Compound & Space group & Case & Method & Electron affinity (EA) [eV] \\
\hline
monoclinic InAl$_{4}$P$_{2}$As$_{3}$ & Cm, No. 8 & (010) surface plane, 8.0 Å film & HSE06 hybrid DFT & 4.0 \\